At the r2SCAN+rVV10 level, Sr2OBrCl (C2/m, #12) shows an effective hole mass parallel to b of 4.8 m₀ and a hole eff. mass (7° from ab-plane normal) of 12 m₀. According to r2SCAN+rVV10, BaAu2GeSe4 (I222, #23) has a second-order elastic constant C11 of 79.4 GPa, a second-order elastic constant C12 of 35.1 GPa, a second-order elastic constant C13 of 20.4 GPa, a second-order elastic constant C22 of 37.4 GPa, a second-order elastic constant C23 of 25.4 GPa and a second-order elastic constant C33 of 44.0 GPa.